Calculated properties

DFT (r2SCAN) gives LiAlSe2 (lithium aluminum diselenide) (Cm) a median energy of the optical transitions of 6.545 eV and an energy relative to the I-42d order of 135.9 meV/atom. vdW-DF2 gives C2Ge2HfSi3 (P-4m2) a density of states within about 0.2 eV of the Fermi level of 0.342 states/eV per atom. DFT (PBEsol) predicts that O8PbSn3 (Pm) (under biaxial strain of -2% in the (001) plane) has a median energy of the optical transitions of 7.177 eV, an energy relative to the unstrained cell of 5.635 meV/atom and a mean in-plane stress, positive in tension of -3.282 GPa. hybrid DFT (HSE06) predicts that Al2CoNi (P4/mmm) has a volume of 11.4 Å³/atom.